Simulation summary

formula; space group; system; theory; remark; 0–0 transition energy for hole capture starting from charge state +2 [eV]; relaxation energy E_rel (hole capture, initial charge +2) [eV]; average phonon energy for hole capture in charge state +2 [meV]; S (Huang–Rhys, lower bound) for h⁺ capture at q = +2; classical barrier for nonradiative hole capture in charge state +2 [eV]; emission FWHM at 300 K for hole capture in charge state +2 [eV]
orthorhombic Bi2O9SrTa2; Cmc21, orthorhombic; Co(i); r²SCAN with HSE06 band edges; a lower state may be missing; 2.02; 0.83; 50; 16.4; 0.43; 0.56